DFT results

Calculations on the reaction SiSiSi* → Si2* + Si* on Ru(10-15) with harmonic transition-state theory on r2SCAN+rVV10//rev-vdW-DF2 (remark: the same calculation in rev-vdW-DF2 missed its lab check on barriers; an adsorbate's atoms are at most weakly bonded to each other; the barrier may be too low, as DFT didn't follow the whole path) yield a log10 of the forward rate constant in s⁻¹ (200 °C) of 1.5, a log10 of the forward rate constant in s⁻¹ (300 °C) of 3.5, a log10 of the forward rate constant in s⁻¹ (400 °C) of 4.8 and a log10 of the backward rate constant in s⁻¹ (300 °C, per site at unit coverages) of 1.4.
With harmonic transition-state theory on RPBE//rev-vdW-DF2, we obtain for the loss of one H atom from adsorbed CH₃OH to the Mo(110) surface, leaving CH₃O* and H*, at a fluorine precoverage of 7.1 atoms per nm² (1.12 nm² surface supercell) (remark: the barrier may be too high, as the path starts above the reactants' lowest state; the layer rearranges into a higher form than its reference, and a lower one may exist) a log10 of the forward rate constant in s⁻¹ (200 °C) of 8.6, a log10 of the forward rate constant in s⁻¹ (300 °C) of 9.5, a log10 of the forward rate constant in s⁻¹ (400 °C) of 10.1 and a log10 of the backward rate constant in s⁻¹ (300 °C, per site at unit coverages) of 0.5.
Calculations on CH₂C(O)CHCCHCH* + O* → CH₂C(O)CHCCHC* + OH* on Rh(111) with harmonic transition-state theory on optB88-vdW//rev-vdW-DF2 (remark: the same calculation in rev-vdW-DF2 missed its lab check on barriers) yield a log10 of the forward rate constant in s⁻¹ (200 °C, per site at unit coverages) of -2.3, a log10 of the forward rate constant in s⁻¹ (300 °C, per site at unit coverages) of 0.4, a log10 of the forward rate constant in s⁻¹ (400 °C, per site at unit coverages) of 2.4 and a log10 of the backward rate constant in s⁻¹ (300 °C, per site at unit coverages) of 3.2.
Calculations on *CH₂N → *HCN + *H over W(110) with harmonic transition-state theory on RPBE//rev-vdW-DF2 yield a log10 of the forward rate constant in s⁻¹ (200 °C) of 9.7, a log10 of the forward rate constant in s⁻¹ (300 °C) of 10.3, a log10 of the forward rate constant in s⁻¹ (400 °C) of 10.7 and a log10 of the backward rate constant in s⁻¹ (300 °C, per site at unit coverages) of 2.3.
With harmonic transition-state theory on rev-vdW-DF2, we obtain for *CCHCH₂CHC → *CCHCHCHC + *H over Ir(111) (remark: this method missed its lab check on barriers) a log10 of the forward rate constant in s⁻¹ (200 °C) of 3.2, a log10 of the forward rate constant in s⁻¹ (300 °C) of 5.0, a log10 of the forward rate constant in s⁻¹ (400 °C) of 6.2 and a log10 of the backward rate constant in s⁻¹ (300 °C, per site at unit coverages) of 3.7.
Calculations on the elementary step Ti(HCl)(NH)Cl₂* → Ti(NH)Cl₂* + HCl* on TiN(100) with mixed N/Ti termination with harmonic transition-state theory on rev-vdW-DF2 (remark: this method missed its lab check on barriers; freeing the products takes more than this barrier; a reactant or product has no intact minimum) yield a log10 of the forward rate constant in s⁻¹ (200 °C) of 11.6, a log10 of the forward rate constant in s⁻¹ (300 °C) of 11.9 and a log10 of the forward rate constant in s⁻¹ (400 °C) of 12.0.